Computed values

| Compound | System | Theory | Ir-O distance (new bond in the first product) [Å] | Ir-O Mayer bond order (new bond in the first product) | Hirshfeld charge on the Ir in the first product [e] |
|---|---|---|---|---|---|
| gas-phase oxygen transfer Ir(Me-amd)(CO) + N2O → IrO(Me-amd)(CO) + N2 | Me-amd: N,N'-dimethylacetamidinate | ωB97X-D3(BJ) | 1.79 | 1.57 | 0.21 |